Simulation summary

r²SCAN on HSE06 geometries run on ferroelectric orthorhombic hafnium(IV) oxide, carbon-nitrogen pair (C_O–N_O), charge 0, spin 1/2, on the O site with 4 Hf at a mean 2.18 Å and the O site with 4 Hf at a mean 2.18 Å, about C1 symmetry, nucleus: Hf with 6 O at 2.07 to 2.22 Å and 1 C at 2.37 Å, 2.37 Å from the atom with the most spin (remark: the electron may be partly the host's own) finished: local spin population from Voronoi analysis = 0.060 electrons
DD-PBE0 on HSE06 geometries run on 3C-carborundum, boron-boron pair (B_C–B_C), 3C polytype, charge -1, spin 1/2, about C2v symmetry, nucleus: Si with 3 C at 1.89 to 1.91 Å and 1 B at 1.96 Å, 1.96 Å from the atom with the most spin, mean of 2 alike finished: local spin population from Voronoi analysis = 0.063 electrons